Computed values

formula; space group; case; method; remark; result; expt.
SrSiAsP; I2_12_12_1; -; HLE16; -; "mean electronic relative permittivity 8.244; long-wavelength refractive index (mean over directions) 2.871"; -
sodium hydride; P6_3/mmc; -; GGA-PBEsol; -; "mean electronic relative permittivity 3.250; long-wavelength refractive index (mean over directions) 1.803; birefringence (extraordinary less ordinary index) -0.022"; NaH (B1, Fm-3m): refractive index 1.47 (at 589 nm)
Mg2ZrSO3; Cm; -; r²SCAN; -; "mean electronic relative permittivity 3.992; long-wavelength refractive index (mean over directions) 1.998"; -
aluminium tantalate; F-43m; -; LDA; -; "mean electronic relative permittivity 2.239; long-wavelength refractive index (mean over directions) 1.496; birefringence (extraordinary less ordinary index) 0.000"; -
CsK2Cu3As2; R-3m; under 8 GPa; EV93; doubtful; "mean electronic relative permittivity 9.463; long-wavelength refractive index (mean over directions) 3.076"; -
In2SiGeO6; P31m; -; GGA-PBEsol; -; "mean electronic relative permittivity 3.978; long-wavelength refractive index (mean over directions) 1.995; birefringence (extraordinary less ordinary index) 0.078"; -
MgZn3Si4O12; C2; -; r²SCAN; -; "mean electronic relative permittivity 2.498; long-wavelength refractive index (mean over directions) 1.581"; -
lithium niobite; R3m; -; r²SCAN; -; "mean electronic relative permittivity 8.159; long-wavelength refractive index (mean over directions) 2.857"; -
Cs3RbAu2P2; Pm; -; GGA-PBEsol; doubtful; "mean electronic relative permittivity 7.378; long-wavelength refractive index (mean over directions) 2.716"; -
BaSrCl4; R-3m; -; GGA-PBEsol; -; "mean electronic relative permittivity 3.034; long-wavelength refractive index (mean over directions) 1.742; birefringence (extraordinary less ordinary index) 0.001"; -
ZnHgS2; I-42d; -; GGA-PBEsol; doubtful; "mean electronic relative permittivity 8.387; long-wavelength refractive index (mean over directions) 2.896"; -
CuAlGaS3Br; Cm; +1.5% shear strain between [001] and [010]; r²SCAN+D3(BJ); -; "mean electronic relative permittivity 5.379; long-wavelength refractive index (mean over directions) 2.319"; -
SrBaTi2N4; P4mm; -; GGA-PBEsol; doubtful; "mean electronic relative permittivity 10.86; long-wavelength refractive index (mean over directions) 3.295"; -
CsInW2O8; P-3m1; -; GGA-PBEsol; -; "mean electronic relative permittivity 2.846; long-wavelength refractive index (mean over directions) 1.687; birefringence (extraordinary less ordinary index) -0.043"; -
Li2Mg2SbBi; P4mm; -; GGA-PBEsol; doubtful; "mean electronic relative permittivity 12.93; long-wavelength refractive index (mean over directions) 3.596"; -
Al5C3N; P6_3mc; ε_biax = -3% in the (10-10) plane; r²SCAN+D3(BJ)-ATM; -; "mean electronic relative permittivity 6.412; long-wavelength refractive index (mean over directions) 2.532"; -
Cs2PbBrI3; Immm; -; r²SCAN; -; "mean electronic relative permittivity 3.741; long-wavelength refractive index (mean over directions) 1.934"; -
K4Ba4AsP3; P-43m; -; r²SCAN; -; "mean electronic relative permittivity 5.461; long-wavelength refractive index (mean over directions) 2.337; birefringence (extraordinary less ordinary index) 0.000"; -
MgCdZn3SSe4; Cm; -; GGA-PBEsol; -; "mean electronic relative permittivity 6.606; long-wavelength refractive index (mean over directions) 2.570"; -
MgCd3S3Se; P3m1; +1.2% biaxial strain in the (0001) plane; r²SCAN+D4; -; "mean electronic relative permittivity 5.145; long-wavelength refractive index (mean over directions) 2.268"; -
CsRbH2Te2; Pm; lattice fixed to that of CsRbH2Se2; EV93; -; "mean electronic relative permittivity 3.442; long-wavelength refractive index (mean over directions) 1.855"; -
InGaAl2Sb4; Cm; -; r²SCAN+D3(BJ); doubtful; "mean electronic relative permittivity 12.43; long-wavelength refractive index (mean over directions) 3.525"; -
RbAlS2; Ama2; -; GGA-PBEsol; -; "mean electronic relative permittivity 3.235; long-wavelength refractive index (mean over directions) 1.799"; -
SrCaMgS3; C2/c; -; AK13; -; "mean electronic relative permittivity 4.082; long-wavelength refractive index (mean over directions) 2.020"; -
Cu2Al2SeSTe2; C2; uniaxial [010] strain of +3%, laterally clamped; r²SCAN; doubtful; "mean electronic relative permittivity 7.586; long-wavelength refractive index (mean over directions) 2.754"; -
Ba3MoO6; C2/m; (001) biaxial strain, ε_∥ = +1.5%, ε_⊥ = 0; r²SCAN+D3(BJ)-ATM; -; "mean electronic relative permittivity 4.421; long-wavelength refractive index (mean over directions) 2.103"; -
CsKLiInCl6; P3m1; -; GGA-PBEsol; -; "mean electronic relative permittivity 2.891; long-wavelength refractive index (mean over directions) 1.700; birefringence (extraordinary less ordinary index) 0.003"; -
Cs2RbTlPd2S4; Cm; +2.25% shear strain between [001] and [010]; GGA-PBEsol; doubtful; "mean electronic relative permittivity 7.449; long-wavelength refractive index (mean over directions) 2.729"; -
GeN; Pnnm; -; r²SCAN+D3(BJ); -; "mean electronic relative permittivity 5.984; long-wavelength refractive index (mean over directions) 2.446"; -
calcium tin oxide; Imma; -; r²SCAN; -; "mean electronic relative permittivity 3.903; long-wavelength refractive index (mean over directions) 1.976"; -
Ba2NiPdO6; P-3m1; -; PBEsol+U; -; "mean electronic relative permittivity 5.995; long-wavelength refractive index (mean over directions) 2.449"; -
La2SeO5; Aem2; under 2 GPa; r²SCAN+D3(BJ)-ATM; -; "mean electronic relative permittivity 3.785; long-wavelength refractive index (mean over directions) 1.946"; -